formula, space group, case, method, result
SnMoS2Se2, P3m1, -0.75% biaxial strain in the (0001) plane, r2SCAN+rVV10, (0001) out-of-plane strain 0.458 %
Sb2S, Cmce, under an applied pressure of 6 GPa, LAK, density of states within about 0.4 eV of the Fermi energy 0.423 states/eV per atom
SnIn2Te4, -, isolated sheet, DFT (PBEsol), work function 5.06 eV
NbWS2Se2, -, isolated sheet, DFT (r2SCAN), density of states within about 0.2 eV of the Fermi energy 0.460 states/eV per atom